Within r2SCAN molecular dynamics, one impact of a neutral 50 eV Ar atom on initially bare Si(100), with buckled dimers (p(2×2)), after adding 13.5 F per nm² (incident at 75° from the normal, on a line that passes 1.42 Å from F 0.9 Å above the top and 1.69 Å from F 0.3 Å above the top, slab at 0 K) (remark: one trajectory, not a mean) is found to have a final KE of the retained atoms (t = 212 fs) of 2.52 eV, an end-of-run PE gain (after 212 fs) of 1.94 eV and a heat carried away to the surrounding material via damping during the entire 212 fs simulation of 0.65 eV.

One impact of a neutral 50 eV Ar atom on non-crystalline SiO2 having 1.4 free OH groups per nm² of surface (incident at 75° from the normal, on a line that passes 1.57 Å from O 0.6 Å below the top and 1.87 Å from O 0.4 Å below the top, slab at 0 K) was studied in r2SCAN molecular dynamics (remark: one trajectory, not a mean; a learned potential made the glass), where its final KE of the retained atoms (t = 188 fs) equals 4.61 eV, its end-of-run PE gain (after 188 fs) equals 3.89 eV and its heat carried away to the surrounding material via damping during the entire 188 fs simulation equals 1.97 eV.

Within r2SCAN molecular dynamics, one impact of a neutral 5 eV Ar atom on (0001) surface of graphite (incidence angle 45° from the surface normal, impact parameters 1.42 and 0.43 Å to two top-layer C atoms, slab at 0 K) (remark: the total energy wasn't well conserved; one trajectory, not a mean) is found to have a final KE of the retained atoms (t = 231 fs) of 1.45 eV, an end-of-run PE gain (after 231 fs) of 0.45 eV and a heat carried away to the surrounding material via damping during the entire 231 fs simulation of 0.53 eV.

Within r2SCAN molecular dynamics, one impact of a neutral 5 eV H atom on restructured a-Si3N4 with NH2 and NH (incident along the normal, on a line that passes 1.12 Å from N 4.2 Å below the top and 0.41 Å from Si 5.2 Å below the top, slab at 0 K) (remark: the total energy wasn't well conserved; the error in the total energy is over a tenth of the energy lost; one trajectory, not a mean; a learned potential made the glass) is found to have a final KE of the retained atoms (t = 118 fs) of 0.39 eV, an end-of-run PE gain (after 118 fs) of 0.30 eV and a heat carried away to the surrounding material via damping during the entire 118 fs simulation of 0.13 eV.

Within r2SCAN molecular dynamics, one impact of a neutral 8 eV He atom on bare W(100) (incident along the normal, on a line that passes 0.81 Å from W at the top and 1.67 Å from W 1.5 Å below the top, slab at 0 K) (remark: one trajectory, not a mean) is found to have a final KE of the retained atoms (t = 116 fs) of 0.12 eV, an end-of-run PE gain (after 116 fs) of 0.21 eV and a heat carried away to the surrounding material via damping during the entire 116 fs simulation of 0.02 eV.

One impact of a neutral 25 eV Ar atom on clean (0001) surface of ruthenium (incident along the normal, aimed at a point 0.1 Å from the middle of the widest gap between the top atoms, on a line that passes 1.46 Å from Ru at the top and 1.58 Å from Ru at the top, slab at 0 K) was studied in r2SCAN molecular dynamics (remark: one trajectory, not a mean), where its final KE of the retained atoms (t = 207 fs) equals 4.47 eV, its end-of-run PE gain (after 207 fs) equals 13.76 eV and its heat carried away to the surrounding material via damping during the entire 207 fs simulation equals 3.62 eV.

One impact of a neutral 25 eV Ar atom on bare monoclinic HfO2(-111) (incident along the normal, on a line that passes 0.80 Å from O 1.2 Å below the top and 1.59 Å from Hf 1.2 Å below the top, slab at 0 K) was studied in r2SCAN molecular dynamics (remark: one trajectory, not a mean), where its final KE of the retained atoms (t = 272 fs) equals 7.86 eV, its end-of-run PE gain (after 272 fs) equals 9.03 eV and its heat carried away to the surrounding material via damping during the entire 272 fs simulation equals 4.89 eV.

One impact of a neutral 25 eV Ar atom on monolayer MoS2 (incident along the normal, on a line that passes 0.98 Å from S at the top and 1.12 Å from Mo 1.6 Å below the top, slab at 0 K) was studied in r2SCAN molecular dynamics (remark: one trajectory, not a mean), where its final KE of the retained atoms (t = 704 fs) equals 6.07 eV, its end-of-run PE gain (after 704 fs) equals 8.87 eV and its heat carried away to the surrounding material via damping during the entire 704 fs simulation equals 6.00 eV.